Fe4MnTi (F-43m), neutral Fe monovacancy (VFe), cell size N_atoms = 24
functional: TM
remark: doubtful
mean density of states in a window of roughly ±0.4 eV centred on E_F: 0.931 states/eV per atom
degree of spin polarisation around E_F: 8.38 %
net magnetic moment of the simulation cell (spin only): 36.96 μB
largest atomic spin magnetic moment: 3.346 μB

MnB2 (P6/mmm), neutral Mn monovacancy (VMn), cell size N_atoms = 24
functional: r²SCAN
mean density of states in a window of roughly ±0.4 eV centred on E_F: 0.219 states/eV per atom
degree of spin polarisation around E_F: 19.31 %
net magnetic moment of the simulation cell (spin only): 3.854 μB
largest atomic spin magnetic moment: 2.928 μB

Pd3Mg2Sb (P-3m1)
functional: PET-OMat-S (machine-learned potential)
stiffness matrix element C44: 25.31 GPa
ν_VRH: 0.369
polycrystalline longitudinal sound velocity: 4.193 km/s
transverse wave speed c_T in a polycrystalline solid: 1.911 km/s
Debye temperature from elastic constants: 249.1 K

Pd4Sc5Ge6 (C2/m)
functional: GGA-PBEsol
mean density of states in a window of roughly ±0.4 eV centred on E_F: 0.345 states/eV per atom

Mg2Ca6N (Fm-3m), (1 1 1) facet, 5.9 Å thick layer
functional: HSE06
mean density of states in a window of roughly ±0.2 eV centred on E_F: 0.865 states/eV per atom

LuPO4 (I41/a), (0 0 1) facet, 11.0 Å thick layer
functional: HSE06
mean nearest-neighbour (NN) spacing: 1.664 angstrom
slab thickness between the outermost nuclei: 9.984 angstrom
shortest interatomic contact: 1.531 angstrom

Sn4Sb2TeSe (Fmm2), neutral Sn monovacancy (VSn) (next to 2 Sb, 2 Se and 2 Te), 32-atom host supercell, chemical potentials taken from the elemental phases
functional: GGA-PBEsol
defect formation enthalpy ΔH_f: 0.44 eV

PtTiGe2 (Pmc21), (0 1 0) facet, 12.9 Å thick layer
functional: r²SCAN+rVV10
mean density of states in a window of roughly ±0.2 eV centred on E_F: 0.573 states/eV per atom

Pt3Sr (R-3m), neutral Pt monovacancy (VPt) (site 1 of 3), cell size N_atoms = 36
functional: r²SCAN
avg. 1NN radial relaxation around the defect (+ outward, − inward): 0.067 angstrom
largest displacement magnitude among host-lattice atoms: 0.096 angstrom

CsCuS (Cmcm)
functional: GGA-PBEsol
V/N: 32.5 Å³ per atom

Zn3S2Se (P31m), Sb substituting for Zn (next to 4 S), 5.56% Sb
functional: CAM-B3LYP
calculated maximum gap around the Fermi energy: 1.990 eV
calculated energy separation between the highest filled and lowest empty states: 0.000 eV
net magnetic moment of the simulation cell (spin only): 1 μB
largest atomic spin magnetic moment: 0.500 μB

LiLuSe2 (R-3m)
functional: HSE06
length of lattice vector a: 3.986 angstrom
c lattice constant: 19.37 angstrom
D_calc: 6.353 g/cm³
mean nearest-neighbour (NN) spacing: 2.810 angstrom
average distance between Se and its 6 nearest neighbours: 2.811 angstrom

cubic spinel Cr2CuO4, neutral interstitial O (O_i), 28-atom host supercell, chemical potentials taken from the elemental phases
functional: r²SCAN
defect formation enthalpy ΔH_f: 2.07 eV

Sn4Ge5Si7 (P3m1), neutral Si monovacancy (VSi) (site 2 of 7), cell size N_atoms = 48
functional: TM
remark: doubtful: the moment doesn't fit the electron count, so bands are partly filled on this k-mesh
net magnetic moment of the simulation cell (spin only): 0.703 μB
largest atomic spin magnetic moment: 0.071 μB

GaAgMg2Te4 (I-42m)
functional: ωB97X
calculated maximum gap around the Fermi energy: 6.460 eV
calculated energy separation between the highest filled and lowest empty states: 6.460 eV

Cd4AtCl7 (P1)
functional: r²SCAN
remark: doubtful
harmonic average of the effective mass of holes over crystal directions: 1.910 m_e